Computed values

rev-vdW-DF2 run on interstitial B atom beneath the Cu(100) surface, 1.7 × 10¹⁴ B atoms/cm², most stable position down to a depth of 2.15 Å (remark: a host atom moved far off its site; metastable, as a structure with a displaced host atom lies lower) finished: B height above the topmost atoms of the clean surface = -0.63 Å, d_min(B–Cu) = 1.95 Å, QTAIM charge of B = -0.20 e